An In atom (bonded to 6 O at 2.06 to 2.46 Å) in amorphous indium zinc oxide with an atomic In:Zn ratio of 5:1 (quenched, defect-free, sample ID 5) was studied in r²SCAN with semicore states (remark: such values missed their lab check, which had only other elements; a learned potential made the glass), where its ¹¹⁵In quadrupolar coupling constant C_Q equals 176 MHz. Within r²SCAN+rVV10, a wurtzite-phase Al0.67Sc0.33N (0001) layer between two grounded Ti-terminated TiN (111) contacts (8 cation planes thick, ordered alloy with zigzag chains of the rarer cation, rock-salt TiN strained to fit the film, single domain, with 1/3 O added for each outermost cation at its top interface, polarized toward the top interface, at the interface that the polarization points toward) (remark: not checked against measurements; the electrode is strained by up to 5.6%) is found to have an interfacial O–Ti contact density (O in the film, Ti in the electrode) of 10.9 per nm², a minimum O(film)–Ti(electrode) interatomic distance d_min of 2.01 angstrom, an interatomic distance averaged over O(film)···Ti(electrode) contacts of 2.02 angstrom, an interfacial Sc–Ti contact density (Sc in the film, Ti in the electrode) of 10.9 per nm², a minimum Sc(film)–Ti(electrode) interatomic distance d_min of 3.01 angstrom and an interatomic distance averaged over Sc(film)···Ti(electrode) contacts of 3.64 angstrom. chromium-doped Hf0.5Zr0.5O2, monoclinic P21/c polymorph, 12.5% cation-site substitution, 3.12% of O sites vacant as compensation (σ = 0, single SQS configuration, Hf14Zr14Cr4O62) was studied in HSE06 on r²SCAN+rVV10 geometries (remark: not checked against measurements), where its E_HOMO − E_HOMO(polar Pca2_1 phase), anion-aligned equals 0.15 eV and its anion-aligned conduction band edge, with the polar Pca21 phase's conduction band edge as zero equals 0.09 eV. Within r²SCAN, Au on Si's site next to B on Si's site in diamond cubic Si in Fd-3m (net spin 1 μB at charge +1 and 2 μB at charge 0) (remark: the spin is unsure; such energies were too low in their lab check) is found to have a vertical optical emission energy, conduction band to defect, charge +1 before capture of 0.61 eV, a vertical optical transition energy for electron ionization at q = 0 of 0.67 eV, a vertical photoluminescence energy for hole capture at charge 0 of 0.10 eV and a vertical valence-band-to-defect transition energy, initial charge +1 of 0.17 eV. Within ωB97M-V//r²SCAN+rVV10, the etch step CF3I(g) → CF3 (on 1 O and 1 Ti) + I (on 1 Ti), with the surface's Ti-O parted (CF3I breaking its C-I bond) on bare anatase TiO2(001) (1.28 nm² cell) (remark: not checked against measurements; the surface is metastable, as it has a lower form) is found to have an adsorption energy before reaction (negative if bound) of -0.78 eV and an energy change from the separated reactants to the product of -2.63 eV. Within r²SCAN+rVV10//rev-vdW-DF2, the surface step Al(CH3)2Cl* + ZrF4* → Al(CH3)2ClF* + ZrF3* at the Al-terminated (110) facet of D0_23-type ZrAl3 (remark: the same calculation in rev-vdW-DF2 missed its lab check; only an estimate, as no saddle converged; further bonds break past the saddle) is found to have an Ea relative to separately adsorbed reactants of 1.47 eV. Within ωB97M-V//ωB97X-D3(BJ), the gas-phase protolysis SiCl4 + PH3 → PH2SiCl3 + HCl (remark: this method missed its lab check on activation energies) is found to have a ΔH‡ (298 K, singlet path, vs. separated reactants) of 184.0 kJ mol⁻¹. thermal ALD of Ni2Al3 on Al-terminated Ni2Al3(10-11) from NiCl2, then AlH(CH3)2 (doses: 10 Pa for 2 s then 100 Pa for 10 s, with 5 s purges) was studied in a mean-field microkinetic model on optB88-vdW//rev-vdW-DF2 (worse than guessing on published processes) (remark: this model missed its lab check; growth may be false or begin too cold, as the functionals may put it too far downhill; growth from the precursor alone may be false; the cycles deposit an excess of the co-reactant's metal, off the film's composition, with solid Al4C3 favoured; the amount may depend on the film's assumed reach; the co-reactant alone keeps depositing its own metal), where its net growth per cycle (GPC) of Al at 100 °C equals 130 atoms/nm² and its net growth per cycle (GPC) of Ni at 100 °C equals 16 atoms/nm². Within ωB97X-D3(BJ), the vapor-phase reaction Cp₂WH₂ + BCl3 ⟶ Cp₂W(H)Cl + BHCl2 is found to have a Δ‡S at 298 K and 1 bar (singlet PES, referenced to separated reactants) of -175.9 J/(mol K) and a change in zero-point energy on going from the free reactants to the singlet transition state of 7.9 kJ mol⁻¹. the surface step Si3H8* + F* → SiH3SiH2SiH2* + HF* on the Mo/Si-terminated (110) surface of tetragonal MoSi2 was studied in harmonic transition-state theory on RPBE//rev-vdW-DF2 (remark: an adsorbate has partly split), where its log10 of the forward rate constant in s⁻¹ at 200 °C, per site at unit coverages equals 0.7, its log10 of the forward rate constant in s⁻¹ at 300 °C, per site at unit coverages equals 2.8 and its log10 of the forward rate constant in s⁻¹ at 400 °C, per site at unit coverages equals 4.4. Within collision-limit rate theory on PBE0-D3(BJ)//ωB97X-D3(BJ), the reaction of ScCl3 with CH3OH to form Sc(CH3O)Cl2 and HCl in the gas phase (remark: the same calculation in ωB97M-V missed its lab check on rates; no saddle was found, and the real rate may be far lower; the pair may be trapped as a complex) is found to have a log10 of an upper bound on the high-pressure-limit rate coefficient in cm³ molecule⁻¹ s⁻¹ at 100 °C of -11.4, a log10 of an upper bound on the high-pressure-limit rate coefficient in cm³ molecule⁻¹ s⁻¹ at 200 °C of -11.0, a log10 of an upper bound on the high-pressure-limit rate coefficient in cm³ molecule⁻¹ s⁻¹ at 300 °C of -10.8 and a log10 of an upper bound on the high-pressure-limit rate coefficient in cm³ molecule⁻¹ s⁻¹ at 400 °C of -10.6. the reaction MoCl4* + SiCl3* → MoCl3* + SiCl4* on Si-terminated Mo5Si3(110) was studied in RPBE//rev-vdW-DF2 (remark: a bond is so stretched that an adsorbate may be little more than its pieces; close to its periodic image, so may depend on the cell's size; the barrier may be far too high, as the path may not begin at the reactant's lowest pose; the path's real top is probably higher; only an estimate, as no saddle converged), where its Ea relative to separately adsorbed reactants equals 2.18 eV. Mo(CO)6 on aminated m-HfO2(001) (3.8 bridging NH2 and 3.8 bridging OH per nm²) (adsorbed as the whole molecule, 0.95 per square nanometre) was studied in rev-vdW-DF2//r²SCAN+rVV10 (remark: not checked against measurements; the surface is metastable, as it has a lower form), where its E_ads (negative for stable adsorption) equals -0.43 eV. A Ga atom (bonded to 4 O; 2.38 Å from the defect) at an O vacancy (charge +2; the missing O was bonded to 3 Ga; nearest metals Ga at 1.4 Å, Ga at 2.2 Å, Ga at 2.4 Å, Ga at 3.4 Å and Ga at 3.5 Å) in amorphous indium gallium oxide with an atomic In:Ga ratio of 1:5 was studied in HSE06 on r²SCAN geometries (remark: such values missed their lab check; a learned potential made the glass; the structure isn't a minimum in HSE06; includes a lasting rearrangement of the glass), where its ⁷¹Ga NMR quadrupolar coupling parameter C_Q equals 36.5 MHz. the homogeneous gas reaction in which WOCl4 and GeH4 swap ligands to yield WH(O)Cl3 and GeH3Cl was studied in ωB97X-D3(BJ), where its W-H bond length in the first product (bond formed by the reaction) equals 1.69 angstrom, its Mayer bond order of the first product's new tungsten–hydrogen bond equals 0.91, its Hirshfeld partial charge on the W atom of the first product equals 0.64 e, its Ge-Cl distance (new bond, second product) equals 2.15 angstrom, its MBO(Ge–Cl) for the new bond in the second product equals 1.01 and its partial atomic charge of germanium in the second product (Hirshfeld method) equals 0.33 e. Cleavage fracture on a (0001) plane decorated with Co_Ru substitutional defects in Ru in P6_3/mmc, no. 194 (Γ_Co = 15.79 nm⁻² (1 per primitive 2D cell), cell charge q = 0, cleaved between atomic planes spaced by 2.13 Å) was studied in RPBE on rescaled r²SCAN geometries (remark: the same calculation in r2SCAN missed its lab check), where its segregation energy per Co atom from the bulk to the relaxed fracture surface (negative for an embrittler) equals -0.24 eV and its relaxed (W_sep − W_sep,pure)/W_sep,pure equals -12.7 %. Within rev-vdW-DF2, subsurface interstitial H under the Si-terminated TaSi2(10-12) surface (the most weakly bound atom of an adsorbed layer of 9.8 H atoms/nm² (10 per cell), with the others left on the surface, most stable site up to 2.15 Å deep) (remark: this method missed its lab check on pure metals; metastable, as a structure with another adatom moved lies lower; reference state: metastable, as a structure with another adatom moved lies lower) is found to have a relative energy (on-surface hydrogen taken as zero) of 0.92 eV. A surface O atom (bonded to H and 3 Al; donating an H bond to O; 1.4 Å below the adsorbate-free surface's top heavy atom) beside reacted acetylacetone (enol) (split into C5H7O2 (on Al) and H (on O)) on hydroxylated α-Al2O3(1-102) surface with 4.1 terminal and 4.1 bridging OH groups per nm² (areal coverage of 0.82 per square nanometer) was studied in HSE06 ΔSCF on r²SCAN+rVV10 geometries (remark: other products may be lower), where its O 1s BE (vs. E_vac of the adsorbate-free surface, one-point calibration to experiment) equals 537.11 eV and its O 1s binding energy shift relative to the substrate peak equals 1.35 eV. Vacancy-assisted Rh migration in TiSi2 in Fddd, no. 70 (starting from Rh_Si + V_Si, lowest-energy pair with Rh moved to the Ti site, axes a < b < c) was studied in PBEsol on r²SCAN geometries (remark: not checked against measurements; the host rearranges differently round the pair and the lone vacancy), where its solute–vacancy binding enthalpy at 0 K (positive when the pair is bound) equals 1.29 eV. ZnO (wurtzite), Na content 16.7% and Y content 16.7% of cation sites (σ = 0, monodomain, single SQS configuration, Zn32Na8Y8O48) was studied in LDA (remark: the same calculation in r2SCAN+rVV10 missed its lab check; functionals disagree widely), where its d33,f with in-plane substrate clamping, along c equals 11.49 pm/V. Within r²SCAN+rVV10, the band of the rock of CH3 bonded to C (mixed with the symmetric N-C stretch of CH bonded to two C and N; the 5th highest in wavenumber of 8 such; one mode per cell) at the reacting site after the step SiH3(NiPr2) → SiH3* + NiPr2* on bare Mo(110) (1.1 nm² cell) (remark: such values missed their lab check in r2SCAN+rVV10; the product may have lower forms) is found to have a harmonic frequency ω of 655 cm-1 and a harmonic frequency with H replaced by D of 545 cm-1. H2O2 adsorbed on the bare (111) facet of Al (coverage 0.91 per nm², reacted: split into OH2 (on Al) and O (on Al), 1 O-O and 1 O-H bonds opened and 1 O-H bond formed) was studied in rev-vdW-DF2, where its shortest O-Al bond length between adsorbate and surface equals 1.86 angstrom. An ordered monolayer of the thiol C7H8S (R-SH → RS* + H*, R = benzyl, H* on a surface anion) on unfunctionalized AlN(10-10) (areal density 4.32 nm⁻², 2-molecule supercell) was studied in r²SCAN+rVV10 on rev-vdW-DF2 geometries (remark: not checked against measurements), where its energy of reaction per attached molecule starting from the unfunctionalised substrate and the gas (negative if downhill) equals -3.52 eV. Within RPBE//r²SCAN+rVV10, the reaction Zr(CF3COO)4* → Zr vacancy + Zr(CF3COO)4(g) at a top Zr atom (originally bonded to 6 F; already out on the surface, 6.4 Å from its lattice site) on fluorinated monoclinic ZrO2(-111), with 18.0 F per nm² (in a rebuilt form of the surface, 1.33 nm² cell) (remark: not checked against measurements; crowded by its periodic images; includes a rearrangement of the surface; the surface has many rebuilt forms, and lower ones may exist; the surface is metastable, as it has a lower form) is found to have a desorption energy (E_des) of the etch product of 0.04 eV. Within HSE06, V_O with 2 added F near the a-La2O3/a-SiO2 interface (at a depth of 0.5 Å in amorphous La2O3 from interface 1) (remark: one site in one model; this method missed its lab check) is found to have a defect level (0/-2) above EV of a-La2O3 of 3.62 eV. Within RPBE//r²SCAN+rVV10, a neutral Cd atom on In's site in clean mixed-dimer InP(001)-(2×4) surface (2.77 nm² surface cell) (remark: r2SCAN+rVV10 missed its lab check) is found to have a ΔE_seg from layer 6 to the surface layer, negative when the atom prefers the surface layer of -0.50 eV, a segregation energy from the sixth atomic layer to the second atomic layer (a fourfold site next to one cation) (negative if favourable) of -0.24 eV, a segregation energy from the sixth atomic layer to the second atomic layer (a fourfold site next to two cations) (negative if favourable) of -0.33 eV, a segregation energy from the sixth atomic layer to the second atomic layer (a threefold site next to one cation) (negative if favourable) of -0.56 eV and a segregation energy from the sixth to the fourth atomic layer, negative if favourable of -0.21 eV. Within GGA-PBEsol, Mn_4/β-Mo2N(001) (bare surface) (lowest-lying isomer found, unreacted with the support) (remark: the same calculation in r2SCAN+rVV10 missed its lab check) is found to have an energy per atom to break the cluster up completely into isolated adatoms on the surface of 0.37 eV, an Eb = (E_slab + n E_atom − E_cluster/slab)/n of 3.73 eV and a reaction energy for dissociation into adsorbed fragments of 2 and 2 atoms of 1.33 eV. The Ta-H pair (Ta_{W}–H_{i}) in 2H-WSe2 in P6_3/mmc, no. 194 (2H polytype, at the measured lattice, charge 0, atom: Ta with 1 H at 1.98 Å, 6 Se at 2.55 to 2.59 Å and 2 W at 3.27 Å, part of the defect) was studied in PBEsol ΔSCF on r²SCAN geometries (remark: such values missed their lab check, which had only other elements; the frozen core may make Ta's shifts 10 to 20% too large), where its Ta 4f XPS chemical shift vs. Ta on the W site (q = -1) equals 0.64 eV. Within binary-encounter-Bethe (BEB) theory on G0W0 levels//ωB97X-D3(BJ), gaseous GaOF (name: fluorooxogallium) (remark: this method missed its lab check) is found to have a peak electron-impact total ionization cross section (TICS) of 5.89 Å². Within HSE06 on r²SCAN geometries, a Ga atom (bonded to 4 O; 2.68 Å from the defect) at interstitial H (charge +1; as a hydroxyl; nearest metals Ga at 2.5 Å, Ga at 2.6 Å, Ga at 2.6 Å, Ga at 2.7 Å and Ga at 3.3 Å) in amorphous Ga-Zn oxide (Ga:Zn = 5:1) (remark: such values missed their lab check; a learned potential made the glass; includes a lasting rearrangement of the glass) is found to have a ⁷¹Ga NMR quadrupolar coupling parameter C_Q of 20.1 MHz. gaseous IrMeF2 (name: difluoro(methyl)iridium) was studied in G0W0@ωB97X-D3(BJ)//ωB97X-D3(BJ) (remark: not checked against measurements), where its electron binding energy of occupied level 13, numbered downward from the highest with degenerate levels taken together equals 15.2 eV, its electron binding energy of occupied level 14, numbered downward from the highest with degenerate levels taken together equals 15.4 eV, its electron binding energy of occupied level 15, numbered downward from the highest with degenerate levels taken together equals 15.9 eV, its electron binding energy of occupied level 16, numbered downward from the highest with degenerate levels taken together equals 16.2 eV, its electron binding energy of occupied level 17, numbered downward from the highest with degenerate levels taken together equals 16.8 eV and its electron binding energy of occupied level 18, numbered downward from the highest with degenerate levels taken together equals 17.3 eV. Within RPBE//r²SCAN+rVV10, the etch step *OH + *OH → *O + H2O(g) (H2O forming from OH and a neighbouring OH; once the site has reacted with 2 HBr) on (110)-oriented RuO2 with a clean surface (1.18 nm² surface cell) (remark: not checked against measurements; its electronic state is in doubt; r2SCAN+rVV10's magnetism here may be an artefact; the initial surface may have a lower form) is found to have an activation barrier of 1.88 eV and a barrier for the reverse step, starting from the adsorbed products of 1.06 eV.